Simulation summary

surface-fluorinated (-111)-oriented monoclinic HfO2 (fluorine areal density 18.3 nm⁻²), surface F atom (bonded to 2 Hf; 0.3 Å below the adsorbate-free surface's top heavy atom; one of 2 alike) beside intact adsorbed acetylacetone (enol), surface coverage 0.76 nm⁻²
functional: PBEsol ΔSCF on r²SCAN+rVV10 geometries
remark: its lab check passed, but had no case like this; the surface is metastable, as it has a lower form; a bond of the surface opens
F 1s core-electron binding energy (CEBE) from the adsorbate-free substrate's vacuum level on a scale anchored to one measured line: 691.95 eV

Ru(0001) surface with a 1/4 ML p(2×2) oxygen adlayer in hcp hollow sites, F atom (bonded to Ru of the surface; one of 2 alike) of reacted SF6 (split into F3S (with no bond to the surface) and 3 × F (on Ru)), surface coverage 0.99 nm⁻²
functional: PBEsol ΔSCF on r²SCAN+rVV10 geometries
remark: its lab check passed, but had no case like this; other products may be lower
F 1s core-level binding energy (CLBE, Fermi-level reference, aligned to one measured peak): 683.11 eV

bare RuAl(110), F atom (bonded to C) of intact adsorbed CF, coverage 1.00 per nm²
functional: PBEsol ΔSCF on r²SCAN+rVV10 geometries
remark: its lab check passed, but had no case like this; at best metastable, as a reacted form is lower
F 1s core-level binding energy (CLBE, Fermi-level reference, aligned to one measured peak): 686.03 eV

bare NiSi (010) substrate (Pnma axes, b < a, c), F atom (in C4F5; bonded to C; F-C 1.42 Å; one of 4 alike) of reacted hexafluorobutadiene (split into C4F5 (on Ni and Si) and F (on Si)), surface coverage 0.89 nm⁻²
functional: PBEsol ΔSCF on r²SCAN+rVV10 geometries
remark: its lab check passed, but had no case like this; the thin slab distorts; the surface is metastable, as it has a lower form; other products may be lower
F 1s core-level binding energy (CLBE, Fermi-level reference, aligned to one measured peak): 685.78 eV